DFT results

When clean IrO₂(110) with adsorbed NH₂ (non-dissociative adsorption, θ = 0.83 nm⁻²) is calculated with vdW-DF2 (remark: the thin slab distorts), the minimum N-Ir distance between adsorbate N and surface Ir is 1.95 Å.